First-principles data

Au3BiTe4 (space group C2/m) by PET-OMAD-S (machine-learned potential) (remark: without LO-TO splitting) → highest phonon wavenumber at q = 0 (without LO–TO splitting) 164 cm-1
N3Ti4 (space group Cmmm), uniaxial [010] strain of -0.75% by hybrid DFT (HSE06) → volume per atom 10.5 A^3/atom